Simulation summary

According to GGA-PBEsol, intermetallic CoNi2Cu3Sn2 (Pm) (under uniaxial strain of +1.5% in the [100] direction) has a longest center-to-vertex distance in the Co coordination polyhedron of 2.864 Å and an average strain perpendicular to the loading direction of -0.500 %.

At the GGA-PBEsol level, CoNi7Si3Ge (Pm) (under uniaxial strain of -1.2% in the [001] direction) shows a longest center-to-vertex distance in the Co coordination polyhedron of 2.717 Å and an average strain perpendicular to the loading direction of 0.428 %.

According to GGA-PBEsol, intermetallic HfWCo (Fmmm) (-1.5% (100) biaxial strain) has a longest center-to-vertex distance in the Co coordination polyhedron of 2.584 Å and an ε_⊥ (normal to the (100) plane) of 1.325 %.

At the GGA-PBEsol level, palladium platinum cobalt oxide (PdPtCo2O4) (C2/m) (-1.5% (100) biaxial strain) shows a longest center-to-vertex distance in the Co coordination polyhedron of 1.879 Å and an ε_⊥ (normal to the (100) plane) of 0.839 %.